First-principles data

crystal, symmetry, system, theory, remark, result
low-density amorphous structure of InGaZnO₄ at 5.53 grams per cubic centimetre, -, "O atom (bonded to 1 In and 2 Ga; 3.97 Å from the defect) (the lower in coupling of 2 such) at interstitial H (charge +1; as a hydroxyl; nearest metals Zn at 2.3 Å, Zn at 2.4 Å, In at 2.5 Å, Ga at 2.7 Å and Ga at 3.4 Å)", LAK on r2SCAN geometries, such values missed their lab check; a learned potential made the glass, ¹⁷O quadrupole coupling constant (C_Q) 5.10 MHz
"(0001)-oriented α-Al₂O₃ with a hydroxylated surface, 15.3 bridge-bonded OH per nm²", -, "reaction O-H* + SiH2(NEt2)2 → O-SiH2(NEt2)* + HNEt2 (first ligand exchange), A = 1.37 nm² per surface cell", r2SCAN+rVV10, -, d(H–N) at the TS (bond formed) 1.91 Å; d(Si–O) at the TS (bond formed) 1.81 Å; TS bond length of the O–H bond that is cleaved 0.99 Å; TS bond length of the Si–N bond that is cleaved 1.82 Å; lower bound on the imaginary vibrational wavenumber of the transition state 998 cm-1
"substrate-free HfO₂ film 8 cation layers thick, cut parallel to the (110) plane of the monoclinic P21/c crystal", -, clean film held at -1.5% biaxial lattice strain, r2SCAN+rVV10, not checked against measurements, "out-of-plane distance between metal-ion layers 1 and 2, numbered from each free surface and averaged over the two 1.298 Å; out-of-plane distance between metal-ion layers 2 and 3, numbered from each free surface and averaged over the two 2.251 Å; out-of-plane distance between metal-ion layers 3 and 4, numbered from each free surface and averaged over the two 1.464 Å; out-of-plane distance between metal-ion layers 4 and 5, numbered from each free surface and averaged over the two 2.157 Å"
α-quartz silica, -, "boron dopant on a silicon site next to a carbon dopant on a silicon site (BSi–CSi), charge 0, spin 1/2, about C1 symmetry, nucleus: B with 3 O at 1.36 to 1.37 Å, part of the defect, 3.97 Å from the atom with the most spin", HSE06, in a test radical the isotropic part was over 25% off the all-electron value, smallest-magnitude ¹¹B A-tensor principal component -0.35 MHz; intermediate-magnitude principal value of the ¹¹B hyperfine tensor -0.38 MHz; principal ¹¹B hyperfine coupling constant with the largest absolute value 0.73 MHz; core-polarization contribution to the ¹¹B isotropic hyperfine coupling constant 0.00 MHz
h-BN, P63/mmc, Pd on B's site, r2SCAN+rVV10, -, "nearest-neighbour Pd–N distance, charge state +1 1.93 Å; displacement of Pd from the lattice site in charge state +1 1.19 Å; nearest-neighbour Pd–N distance, charge state 0 1.93 Å; displacement of Pd from the lattice site in charge state 0 1.31 Å; nearest-neighbour Pd–N distance, charge state -1 2.05 Å; displacement of Pd from the lattice site in charge state -1 1.31 Å"
bare W(110), -, "reaction [C4H7O]* + Hf(OtBu)4 → OtBu* + [C4H7O]Hf(OtBu)3* (Hf(OtBu)4 = tetrakis(tert-butoxo)hafnium) at a full inhibitor layer of butanal (bound by butanal → C4H7O* + ½ H2; 4.0 per nm²), less one molecule per cell,, 1.48 nm² cell, gas at 10 Pa", transition-state theory on r2SCAN+rVV10, "not checked against measurements; from a constrained structure, not a true saddle; with estimated vibrations", base-10 logarithm of the Arrhenius A factor for reaction from the adsorbed precursor state in s⁻¹ at 250 °C 9.7; base-10 logarithm of the unimolecular rate constant from the adsorbed state in s⁻¹ at 250 °C -16.9
zinc-blende Si₀.₅Ge₀.₅, "F4̄3m, #216", "platinum dopant on a silicon site (PtSi), alloy with ordered site occupancy, spin-only moment 1 μ_B at charge state -1, 0 μ_B at charge state -2", r²SCAN, the same atoms are lower as another defect; the spin is unsure; one charge would lose its carrier to a band; this method missed its lab check, E(−/2−) - E_VBM 0.90 eV; E_CBM - E(−/2−) -0.13 eV
glassy In₂O₃, -, "O atom (bonded to 4 In; 3.35 Å from the defect) at an O vacancy (charge 0; the missing O was bonded to 3 In; nearest metals In at 1.7 Å, In at 2.0 Å, In at 2.6 Å, In at 3.8 Å and In at 3.8 Å)", r²SCAN, not checked against measurements; a learned potential made the glass; it may ionize in a larger cell; with the core hole its sign may differ, "O 1s binding energy shift in the initial-state approximation, relative to the O mean in the pristine film 0.40 eV; O 1s BE shift (initial state only, same atom, defective minus pristine) 0.00 eV"
additional lithium atom in the amorphous Na₂Si₂O₅ matrix, -, "net charge +1, mean of the cells", DD-PBE0 on r2SCAN geometries, not checked against measurements; a learned potential made the glass, overall barrier to travel 10 Å from the most stable position 1.27 eV
a-InGaZnO (In:Ga:Zn = 5:1:3), -, "H atom (of a hydroxyl; nearest O at 0.987 and 1.81 Å; its O has Zn at 2.07 Å (which has 4 O), In at 2.19 Å (6 O), In at 2.29 Å (6 O)) at interstitial H (charge -1; as a hydroxyl; nearest metals Zn at 2.4 Å, Zn at 2.4 Å, In at 2.7 Å, In at 2.7 Å and Ga at 2.7 Å)", r²SCAN, "such values missed their lab check, which had only other elements; a learned potential made the glass; it may ionize in a larger cell; metals trap two of the electrons, and in HSE06 such forms are almost never as stable as charge +1", ²H quadrupolar coupling constant (C_Q) 0.228 MHz; quadrupolar asymmetry parameter η_Q 0.06
"dimerized Si(100) (2×1) with a monolayer of F, one on each dimer atom", -, "Cl atom (bonded to Si of the surface) of reacted AlCl3 (split into AlCl2F (with F from the slab, on F) and Cl (on Si)), surface coverage 0.85 nm⁻²", HSE06 ΔSCF on r2SCAN+rVV10 geometries, not checked against measurements; other products may be lower, ΔBE(Cl 2p3/2) vs. Cl bonded to Al in AlCl₃(g) -0.98 eV
β-ZrF₄ (100) surface, -, "ligand transfer F* + AlCl2(CH3) → Cl* + AlFCl(CH3), which hands Cl to a top Zr atom (originally bonded to 6 F), surface area of 1.54 nm² per cell", ωB97M-V//r2SCAN+rVV10, not checked against measurements, "energy of adsorption before the reaction step (negative if bound) -1.77 eV; energy change of reaction, separated reactants to products after desorption 0.03 eV; reaction energy before product desorption, relative to the separated reactants -1.95 eV; ΔE_des of the gaseous product 1.98 eV"